Q: What does HSE give for a Hf atom occupying a Ga lattice site in zinc blende GaP (F-43m) (charge 0, spin 1/2, about D2 symmetry, nucleus: P with 4 Ga at 2.35 to 2.36 Å, 5.99 Å from the atom with the most spin, mean of 4 alike) (remark: the isotropic part lacks core polarization)?
A: The eigenvalue of A(³¹P) closest to zero is 13.3 MHz, the median-magnitude eigenvalue of A(³¹P) is 13.7 MHz and the strongest principal phosphorus-31 hyperfine coupling is 18.0 MHz.

Q: What does HSE give for Au on In's site in zinc-blende InP (F-43m) (charge +1, spin 3/2, about Td symmetry, nucleus: P with 4 In at 2.56 to 2.57 Å, 6.42 Å from the atom with the most spin, mean of 12 alike) (remark: the ground state is unsure; the isotropic part lacks core polarization)?
A: The eigenvalue of A(³¹P) closest to zero is 2.17 MHz, the median-magnitude eigenvalue of A(³¹P) is 2.19 MHz and the strongest principal phosphorus-31 hyperfine coupling is 16.4 MHz.

Task: estimate the HSE result for P on Si's site next to P on Si's site in HfSiO4 (I41/amd) (charge -1, spin 1/2, about C1 symmetry, nucleus: P with 4 O at 1.68 to 1.74 Å and 1 P at 2.23 Å, part of the defect and with the most spin) (remark: this charge is never the stable one; the isotropic part lacks core polarization).
Answer: eigenvalue of A(³¹P) closest to zero 2687 MHz, median-magnitude eigenvalue of A(³¹P) 2692 MHz and strongest principal phosphorus-31 hyperfine coupling 3070 MHz